Compound, Space group, Functional, Remark, ΔHf [eV atom⁻¹]
CaMgFeH6, F-43m, LDA, -, -0.62
Ga₂AlN₂Sb, P3m1, TPSS, -, -0.42
GeNi₂O₄, I4̄2m, PBE, -, -0.93
NaGe₃, Pm3̄m, PBE, doubtful: it includes the strain energy of another functional's geometry, 0.14
ZnSnO₂, P4/nmm, PBE+D3(BJ), -, -1.19
SnSi₂O₆, C222, SCAN, doubtful: it includes the strain energy of another functional's geometry, -2.50
Ca₂TiReO₆, Fm3̄m, MACE-MPA-0 (machine-learned potential), -, -2.66
LaYTa₂O₈, P2, vdW-DF-cx, doubtful: it includes the strain energy of another functional's geometry, -3.45